crystal & symmetry & system & theory & remark & core-site defect level (+2/+1) above bulk E$_{v}$ [eV] & core-site defect level (+1/0) above bulk E$_{v}$ [eV] & (+2/+1) transition level above the bulk valence band maximum for the defect in bulk material [eV] & (+1/0) transition level above the bulk valence band maximum for the defect in bulk material [eV] \\
\hline
silicon carbide (SiC) & P6$_{3}$mc & S_C at the C core of the Frank partial bounding an intrinsic stacking fault, 4H polytype, Burgers vector 1/4[0001], line along ⟨11-20⟩, fault plane (0001), lowest core structure found, one defect per 12.3 Å of line & r²SCAN & not checked against measurements & 0.84 & 1.66 & 2.11 & 2.38 \\